DFT results

r²SCAN+rVV10 gives K2PdTe2 (space group Immm) a formation energy relative to the convex hull of 0.0 meV per atom, an energy of cohesion of 3.19 eV per atom, a mass per unit volume of 4.58 g/cc and a formation energy E_f calculated with spin–orbit coupling (SOC) of -0.921 eV per atom.

r²SCAN+rVV10 gives SrCd2Sb2 (space group P-3m1) a shortest Cd–Sb bond length of 2.88 Å and a shortest Sr–Sb bond length of 3.36 Å.

r²SCAN+rVV10 predicts that PdBi3 (space group Im-3) has a volume-normalized absorption cross section of a small nanosphere in water (400–700 nm) of 16 μm²/μm³ and a volume-normalized absorption cross section of a small nanosphere in water (700–1350 nm) of 3.9 μm²/μm³.

r²SCAN+rVV10 predicts that K2AgIrCl6 (space group R-3) has a m_e* of 0.70 m0.